Simulation summary

rSCAN run on W₂IrCu (Cmmm) finished: D(E) averaged from about 0.2 eV below to about 0.2 eV above E_F = 0.583 states/eV per atom